Computed values

Q: What does r2SCAN molecular dynamics give for the recoil ejection of F from the surface of fluorinated bixbyite In2O3(111) (3.4 bridging F nm⁻²) (kick 50° from the outward normal at a random open azimuth to the outermost F, which has 2 F-In bonds to the surface, 1.78 nm² cell at 0 K) (remark: not checked against measurements)?
A: The outward kinetic energy of the emitted fluorine atom far from the surface, estimated for a recoil of 9.617 eV is 0.15 eV, the outward kinetic energy of the emitted fluorine atom far from the surface, estimated for a recoil of 10.58 eV is 0.49 eV and the outward kinetic energy of the emitted fluorine atom far from the surface, estimated for a recoil of 11.78 eV is 0.98 eV.

Task: estimate the r2SCAN molecular dynamics result for the recoil ejection of F from the surface of initially bare Ru(0001), then modified (added F: 4.0 per nm²) (kick along the outward normal to the F atom, which has 3 F-Ru bonds to the surface and lies 0.01 Å below the highest atom, 0.76 nm² cell at 0 K) (remark: not checked against measurements; the fragment may still share charge with the slab where its flight was stopped).
Answer: outward kinetic energy of the emitted fluorine atom far from the surface, estimated for a recoil of 4.32 eV 0.12 eV